1. otherwise clean InN(10-10) surface, reaction H* + H* → H2(g) (recombinative desorption) at two bonded surface atoms (In-H and N-H), periodic surface cell, 1.61 nm²: r2SCAN+rVV10 H-H distance at the transition state (a bond that the reaction forms) 0.91 Å, In-H distance at the transition state (a bond that the reaction breaks) 2.18 Å, N-H distance at the transition state (a bond that the reaction breaks) 1.55 Å, lower bound on the transition state's imaginary frequency 1105 cm-1